Task: estimate the LDA result for Al2TeSe (P-6m2).
Answer: volume 26.7 Å³/atom

Q: What does LDA give for the (11-20) surface of In2AlPSb2 (P3m1) (8.7 Å film)?
A: The conduction band minimum below the vacuum level is 4.15 eV.

Q: What does PBEsol give for neutral antisite gallium on the lithium sublattice (Ga_{Li}) (8-fold site) in Li2Ga intermetallic (Cmcm) (36-atom cell, Ga-rich)?
A: The E_f is -0.30 eV.

Task: estimate the PBE result for the (110) surface of NbN (niobium nitride) (I4_1md) (9.3 Å film).
Answer: conduction band minimum below the vacuum level 2.65 eV

Task: estimate the HSE06@PBE result for the lead hafnium tin oxide Pb2HfSnO6 (Pmm2).
Answer: computed bandgap energy 3.48 eV

Q: What does LDA give for a two-dimensional crystal of GeO (germanium monoxide) (P4/nmm) (1 layer)?
A: The ionisation energy is 5.83 eV.

Q: What does PBEsol give for a neutral copper vacancy (V_{Cu}) in strontium copper phosphide SrCuP (P6_3/mmc) (24-atom cell, from the pure elements)?
A: The E_f is 0.71 eV.

Task: estimate the PET-MAD-S 1.6+D3(BJ) (machine-learned potential) result for Bi2Sb2Se3Te3 (C2/m).
Answer: G_H 17.99 GPa and VRH-averaged elastic modulus E 45.61 GPa

Task: estimate the AM05 result for neutral interstitial tin (Sn_{i}) in ordered Ge0.75Sn0.25 (P3m1) (32-atom cell, Ge-rich) (remark: doubtful: it includes the strain energy of another functional's geometry).
Answer: E_f 0.40 eV

Q: What does PBE give for the (11-20) surface of In2AlAsSb2 (P3m1) (8.8 Å film) (remark: doubtful: it includes the strain energy of another functional's geometry)?
A: The γ_surf is 0.32 J/m2.

Q: What does PBEsol give for a two-dimensional crystal of Na2ReIBr5?
A: The ionisation energy is 6.13 eV.

Task: estimate the PBEsol result for the (11-20) surface of NiAl2 intermetallic (P-3m1) (5.6 Å film).
Answer: γ_surf 1.61 J/m2